Simulation summary

Within transition-state theory on HSE06-D3(BJ)//r2SCAN+rVV10, the reaction GeH3* → GeH2* + H* (decomposition of an adsorbed fragment; the group's H moves to a surface Ge atom that is bonded to its site, and its Ge atom bonds to a surface Ge atom that is bonded to its site) at neighbouring atoms of two dimers in one row (Ge-GeH3 and Ge-H) on otherwise clean Ge(001)-2×1 (2.56 nm² cell) (remark: r2SCAN+rVV10 missed its lab check on barriers; a state with two lone dangling bonds may have a lower, spin-polarized form) is found to have a log k (base 10, s⁻¹), 300 °C of 8.1, a log k (base 10, s⁻¹), 400 °C of 8.7 and a log k (base 10, s⁻¹), 500 °C of 9.2.
Within transition-state theory on RPBE//r2SCAN+rVV10, the reaction O-WF5* + H2O → O-WF4(OH)* + HF (co-reactant's ligand exchange; following O-H* + WF6 → O-WF5* + HF; the grafted W is bonded to one O of the surface) on hydroxylated (101) surface of α-cristobalite SiO2, 4.9 OH nm⁻², all single silanols (1.63 nm² simulation cell) (remark: r2SCAN+rVV10 missed its lab check on barriers) is found to have a log10(k/s⁻¹) from the adsorbed state at 300 °C of 0.1 and a log10(k/s⁻¹) from the adsorbed state at 400 °C of 1.6.